According to r2SCAN, orthorhombic Hf₂CuAl (Amm2, orthorhombic) has an interband contribution to ε2 at 0.5 eV of 46, an interband contribution to ε2 at 0.75 eV of 39, an interband contribution to ε2 at 1 eV of 33, an interband contribution to ε2 at 1.25 eV of 23, an interband contribution to ε2 at 1.5 eV of 18 and an interband contribution to ε2 at 2 eV of 12.

At the r2SCAN level, orthorhombic NdPdGa (Pnma, orthorhombic) shows an interband contribution to ε2 at 0.5 eV of 95, an interband contribution to ε2 at 0.75 eV of 65, an interband contribution to ε2 at 1 eV of 46, an interband contribution to ε2 at 1.25 eV of 34, an interband contribution to ε2 at 1.5 eV of 20 and an interband contribution to ε2 at 2 eV of 14.

At the r2SCAN level, Sr2Pd3AgGa4 (P-4m2) shows an interband contribution to ε2 at 0.5 eV of 95, an interband contribution to ε2 at 0.75 eV of 58, an interband contribution to ε2 at 1 eV of 36, an interband contribution to ε2 at 1.25 eV of 25, an interband contribution to ε2 at 1.5 eV of 21 and an interband contribution to ε2 at 2 eV of 10.

According to r2SCAN, rhombohedral CaNbN₂ (R3̄m, rhombohedral) has an interband contribution to ε2 at 0.5 eV of 0.52, an interband contribution to ε2 at 0.75 eV of 2.6, an interband contribution to ε2 at 1 eV of 2.5, an interband contribution to ε2 at 1.25 eV of 2.0, an interband contribution to ε2 at 1.5 eV of 1.8 and an interband contribution to ε2 at 2 eV of 2.5.

At the r2SCAN level, Mg2NiPdGa4 (Amm2) shows an interband contribution to ε2 at 3 eV of 18 and an interband contribution to ε2 at 5 eV of 6.1.

At the r2SCAN level, Hf2Ni3PdAl2 (P-4m2) shows an interband contribution to ε2 at 3 eV of 13 and an interband contribution to ε2 at 5 eV of 13.

According to r2SCAN, MgRh3Ga2 (P-3m1) has an interband contribution to ε2 at 3 eV of 12 and an interband contribution to ε2 at 5 eV of 5.5.

According to r2SCAN, tetragonal Rh₅Zn₂Sn (I4/mmm, tetragonal) has an interband contribution to ε2 at 0.5 eV of 59, an interband contribution to ε2 at 0.75 eV of 56, an interband contribution to ε2 at 1 eV of 63, an interband contribution to ε2 at 1.25 eV of 54, an interband contribution to ε2 at 1.5 eV of 43 and an interband contribution to ε2 at 2 eV of 27.

At the r2SCAN+rVV10 level, CaSnBi (Cmcm) shows an interband contribution to ε2 at 3 eV of 6.9 and an interband contribution to ε2 at 5 eV of 5.4.

At the r2SCAN level, Sc2Pt2InGa3 (Cm) shows an interband contribution to ε2 at 3 eV of 13 and an interband contribution to ε2 at 5 eV of 8.7.

At the r2SCAN level, tetragonal ScRh₄ (I4/m, tetragonal) shows an interband contribution to ε2 at 0.5 eV of 102, an interband contribution to ε2 at 0.75 eV of 93, an interband contribution to ε2 at 1 eV of 63, an interband contribution to ε2 at 1.25 eV of 56, an interband contribution to ε2 at 1.5 eV of 65 and an interband contribution to ε2 at 2 eV of 38.

At the r2SCAN level, orthorhombic YbRhGe (Pnma, orthorhombic) shows an interband contribution to ε2 at 3 eV of 11 and an interband contribution to ε2 at 5 eV of 7.5.

According to r2SCAN+rVV10, trigonal In₃SbTe₂ (P3̄m1, trigonal) has an interband contribution to ε2 at 3 eV of 16 and an interband contribution to ε2 at 5 eV of 6.3.

According to r2SCAN, tetragonal Sc₂HfZn₅ (I4/mmm, tetragonal) has an interband contribution to ε2 at 0.5 eV of 53, an interband contribution to ε2 at 0.75 eV of 50, an interband contribution to ε2 at 1 eV of 37, an interband contribution to ε2 at 1.25 eV of 27, an interband contribution to ε2 at 1.5 eV of 24 and an interband contribution to ε2 at 2 eV of 23.

According to r2SCAN, monoclinic La₃Pd₈Ga₃ (C2/m, monoclinic) has an interband contribution to ε2 at 0.5 eV of 79, an interband contribution to ε2 at 0.75 eV of 55, an interband contribution to ε2 at 1 eV of 44, an interband contribution to ε2 at 1.25 eV of 31, an interband contribution to ε2 at 1.5 eV of 22 and an interband contribution to ε2 at 2 eV of 16.

At the r2SCAN level, monoclinic Zr₂Ni₂P₃ (C2/m, monoclinic) shows an interband contribution to ε2 at 3 eV of 14 and an interband contribution to ε2 at 5 eV of 9.5.

According to r2SCAN, tetragonal Mg₄TaPd₅ (P4/mmm, tetragonal) has an interband contribution to ε2 at 0.5 eV of 80, an interband contribution to ε2 at 0.75 eV of 54, an interband contribution to ε2 at 1 eV of 40, an interband contribution to ε2 at 1.25 eV of 23, an interband contribution to ε2 at 1.5 eV of 16 and an interband contribution to ε2 at 2 eV of 15.

According to r2SCAN+rVV10, Y6Bi2Sb3Te (C2/m) has an interband contribution to ε2 at 3 eV of 11 and an interband contribution to ε2 at 5 eV of 10.

According to r2SCAN, tetragonal MnFeZn (I4mm, tetragonal) has an interband contribution to ε2 at 0.5 eV of 69, an interband contribution to ε2 at 0.75 eV of 38, an interband contribution to ε2 at 1 eV of 26, an interband contribution to ε2 at 1.25 eV of 23, an interband contribution to ε2 at 1.5 eV of 19 and an interband contribution to ε2 at 2 eV of 15.

At the r2SCAN level, SmPd2As2 (I4/mmm) shows an interband contribution to ε2 at 0.5 eV of 39, an interband contribution to ε2 at 0.75 eV of 39, an interband contribution to ε2 at 1 eV of 34, an interband contribution to ε2 at 1.25 eV of 26, an interband contribution to ε2 at 1.5 eV of 19 and an interband contribution to ε2 at 2 eV of 13.

At the r2SCAN level, monoclinic Zr₅O₂N₅ (C2/m, monoclinic) shows an interband contribution to ε2 at 0.5 eV of 1.0, an interband contribution to ε2 at 0.75 eV of 2.2, an interband contribution to ε2 at 1 eV of 2.5, an interband contribution to ε2 at 1.25 eV of 2.4, an interband contribution to ε2 at 1.5 eV of 3.4 and an interband contribution to ε2 at 2 eV of 3.0.

According to r2SCAN, Sc3AlN (Cmmm) has an interband contribution to ε2 at 0.5 eV of 21, an interband contribution to ε2 at 0.75 eV of 19, an interband contribution to ε2 at 1 eV of 17, an interband contribution to ε2 at 1.25 eV of 22, an interband contribution to ε2 at 1.5 eV of 19 and an interband contribution to ε2 at 2 eV of 17.

At the r2SCAN level, orthorhombic NaHg₅ (Cmmm, orthorhombic) shows an interband contribution to ε2 at 0.5 eV of 35, an interband contribution to ε2 at 0.75 eV of 29, an interband contribution to ε2 at 1 eV of 11, an interband contribution to ε2 at 1.25 eV of 12, an interband contribution to ε2 at 1.5 eV of 12 and an interband contribution to ε2 at 2 eV of 17.

According to r2SCAN, orthorhombic ScCuGe₂ (Cmcm, orthorhombic) has an interband contribution to ε2 at 3 eV of 16 and an interband contribution to ε2 at 5 eV of 9.1.